First-principles data

Calculations on the silylation channel of the gas-phase SiCl₄ + SiH₄ reaction leading to SiH₃SiCl₃ + HCl with transition-state theory with Eckart tunneling on PBE0-D3(BJ)//ωB97X-D3(BJ) (remark: not checked against measurements) yield a log10 of the rate constant in cm³ molecule⁻¹ s⁻¹ (100 °C, high-pressure limit) of -46.3, a log10 of the rate constant in cm³ molecule⁻¹ s⁻¹ (200 °C, high-pressure limit) of -39.2, a log10 of the rate constant in cm³ molecule⁻¹ s⁻¹ (300 °C, high-pressure limit) of -34.4 and a log10 of the rate constant in cm³ molecule⁻¹ s⁻¹ (400 °C, high-pressure limit) of -31.1.
With transition-state theory with Eckart tunneling on CCSD(T)//ωB97X-D3(BJ), we obtain for the oxidative addition reaction RhCl(CO)₂ + SiH₄ → RhH(SiH₃)Cl(CO)₂ in the gas phase (remark: the same calculation in ωB97M-V missed its lab check on rates; in ωB97M-V at 300 °C it's limited by collisions, so only an upper bound; a lower saddle may exist; overstated, as the saddle lies below the reactants; may be far slower at low pressure; its basis overbinds saddles with such heavy atoms, so the barrier is probably too low) a log10 of the rate constant in cm³ molecule⁻¹ s⁻¹ (100 °C, high-pressure limit) of -9.4, a log10 of the rate constant in cm³ molecule⁻¹ s⁻¹ (200 °C, high-pressure limit) of -9.3, a log10 of the rate constant in cm³ molecule⁻¹ s⁻¹ (300 °C, high-pressure limit) of -9.3 and a log10 of the rate constant in cm³ molecule⁻¹ s⁻¹ (400 °C, high-pressure limit) of -9.3.